Calculated properties

formula  symmetry  system  functional  remark  result
BiClTe  P63mc  under biaxial strain of +2% in the (0001) plane, other dimensions fixed  PBE+D3(BJ)  without LO-TO splitting  highest optical phonon frequency at Γ 184 cm^-1
La2NP  R-3m  under biaxial strain of +1% in the (0001) plane, other dimensions fixed  PET-OMAD-S (machine-learned potential)  without LO-TO splitting  highest optical phonon frequency at Γ 390 cm^-1
MnCoNi  P3m1  -  LDA  doubtful: it includes the strain energy of another functional's geometry  formation energy from the elements 0.2 eV/atom
C4Ta5Ti3  P3m1  (0001) in-plane biaxial strain of -1%  PBE  -  V/N 13 Å^3/atom